[PBE] ordered Hf0.5Zr0.5O2 (space group P-4m2), uniaxial [001] strain of -1.6%: lattice constant a = 3.611 Å, unit-cell parameter c = 5.171 Å, ρ = 8.218 g cm⁻³, average nearest-neighbor distance = 2.078 Å, minimum first-shell distance around Hf = 2.073 Å, maximum first-shell bond length around hafnium = 2.073 Å